Simulation summary

Formula  Symmetry  Functional  Remark  Enthalpy of mixing ΔH$_{mix}$ from the C2/m end members NaP$_{3}$O$_{8}$ and CuP$_{3}$O$_{8}$ [meV per atom]
NaCuP$_{6}$O$_{16}$  C2/m, monoclinic  HSE  doubtful: the cell and its end members may not have kept one structure  12.94